Computed values

AlIrO4 in Cmmm, (110) slab, terminated by a half-occupied layer of O, with Al beneath and, on the other side, terminated by a half-occupied layer of O, with O and Ir beneath by DFT (r2SCAN) => surface energy averaged over both terminations 1.97 J/m², tensile surface stress averaged over both faces and all in-plane directions -0.6 N/m
CdTe2Zn in P-4m2, Te on the Zn site by r2SCAN+rVV10 with HSE06 band edges (remark: further charges may be stable) => number of unpaired electrons in the +2 charge state 0.00, number of unpaired electrons in the +1 charge state 1, number of unpaired electrons in the 0 charge state 0.00, number of unpaired electrons in the -2 charge state 0.00
GaNi2Y2 in Immm, (001) slab, Y-terminated, with Ni2Ga beneath by DFT (r2SCAN) => electron work function 2.40 eV
Ba2SSe in R-3m, K-for-Ba substitution by r2SCAN+rVV10 with HSE06 band edges (remark: further charges may be stable) => ZPL of the conduction-band-to-defect transition (initial charge state 0) 2.46 eV, d_FC (electron capture, initial charge state 0) 0.41 eV, mean phonon energy ħω for electron capture at q = 0 17 meV, lower limit on the Huang–Rhys factor for electron capture by a center of charge 0 23.5, classical nonradiative multiphonon (NMP) barrier for electron capture in charge state 0 2.61 eV, emission peak energy for radiative electron capture in charge state 0 2.06 eV
beta-gallium selenide in P63/mmc, N-for-Se substitution by r2SCAN+rVV10 with HSE06 band edges => FWHM at 300 K of the luminescence from electron capture by a centre of charge 0 0.24 eV
La0.75Y0.25NbO4 in C2/c, random-alloy phase by hybrid DFT (HSE06) => theoretical band-gap energy (incl. SOC) 5.33 eV, theoretical E_g^dir 5.41 eV, theoretical bandgap bowing coefficient b 0.04 eV
Au2BaO4 in I41/a, Cl-for-O substitution, reservoirs: phases into which the host would decompose by r2SCAN with HSE06 band edges (remark: further charges may be stable) => formation energy at the VBM for charge state +1 1.34 eV, formation energy at the VBM for charge state 0 3.49 eV
C13H9MnNO5 in Imma, (110) surface, ending in 3 H (out of C2H3) over O, 2 C (out of 3 C), CONH, H, 3 C, C2H2 (out of C2H3) and C, from the bulk band edges by hybrid DFT (HSE06) => electron affinity χ 2.88 eV
CHf5N4 in R-3m by DFT (r2SCAN) => V/N 11.8 Å3/atom
cubic Y2O3 in Ia-3, Ca on Y's site next to Ca on Y's site by DFT (r2SCAN) => (0/2−) level relative to the valence band maximum 0.34 eV
Bi4P6Se18 in P-1, (010) slab, Se-terminated, with Se, Se and Se beneath and, on the other side, Se-terminated, with P and Se beneath by r2SCAN+rVV10 => surface energy averaged over both terminations 0.42 J/m², tensile surface stress averaged over both faces and all in-plane directions 0.0 N/m
α-magnesium sulfate, (110) slab, O-terminated, with S and 2 O beneath, from the bulk band edges by hybrid DFT (HSE06) => ionization energy 11.66 eV
Cd2H2O6S in C2/c, N-for-O substitution, on the 8f position with (x, y, z) = (0.11, 0.42, 0.41) by r2SCAN with HSE06 band edges => (+/0) level relative to the valence band maximum 0.97 eV, (+/0) level's depth below the conduction band minimum 3.60 eV, (0/−) level relative to the valence band maximum 2.33 eV, (0/−) level's depth below the conduction band minimum 2.24 eV
AlInSb2 in R3m, H interstitial defect, defect formation energy minimized over growth conditions by r2SCAN+rVV10 with HSE06 band edges => formation energy with the Fermi level at midgap 1.60 eV
BaS4Sr3 in P4/mmm, (111) slab, terminated by a half-occupied layer of BaS, with SrS beneath by r2SCAN+rVV10 => Ba surface-atom displacement along the outward normal, referenced to the slab center 0.19 Å, S surface-atom displacement along the outward normal, referenced to the slab center 0.13 Å
PdSb2 in Pa-3, (111) surface, ending in Sb over 4 Pd and, on the other side, ending in 3 Sb over 3 Sb by DFT (r2SCAN) => surface energy averaged over both terminations 0.86 J/m², tensile surface stress averaged over both faces and all in-plane directions 0.7 N/m